Computed values

r2SCAN predicts that Zr7Ga4C5 (P-3m1) has a mass per unit volume of 6.52 g/cm3, a formation energy with respect to competing phases of 76 meV per atom, a cohesive energy (E_coh) of 6.37 eV per atom and a DOS(EF) of 0.22 per eV per atom. r2SCAN predicts that the (203) surface of Cu2MnN2Sr (#129) (remark: perhaps lowered by a distortion) has a surface energy of 1.23 J m-2. r2SCAN gives LaSF (P4/nmm) a formation energy of -3.46 eV per atom. r2SCAN+rVV10 predicts that the (100) surface of Al3Ga2Sb5 (#44) has a surface energy of 0.74 J m-2. r2SCAN+rVV10 predicts that AlCdF6Li (#188) has an average volume per atom of 11.2 A^3/atom. HSE06 predicts that Cs2O4Te (#62) has a theoretical direct gap Eg^dir of 4.92 eV and a theoretical E_gap with SO coupling of 4.93 eV. r2SCAN+U predicts that O25Sc11V4 (#1) (remark: the magnetic order is undecided) has a net magnetization of 0.07 μ_B/atom. r2SCAN predicts that AmGe3Y3 (#161) (remark: the magnetic order is undecided) has a net magnetization of 0.00 μ_B/atom. r2SCAN+rVV10 predicts that MgIn5 (I4/mcm) has a formation energy of -0.02 eV per atom. HSE06 gives Li2ZnZr2N4 (P3m1) a formation energy of -1.10 eV per atom. r2SCAN gives Ni5Pt6 (P1) a formation energy of -0.08 eV per atom. r2SCAN, from the Fermi surface predicts that AlRh (#62) has a ⟨ħω_p⟩ of 5.20 eV.